Calculated properties

Co at the Σ11 (113)[1-10] symmetric tilt grain boundary in fcc Ir, 1.17 solute atoms per nm²; PBEsol (remark: the same calculation in r2SCAN missed its lab check); energy change on moving the solute from its most stable bulk Ir site to the most stable segregation site (negative if bound): -0.11 eV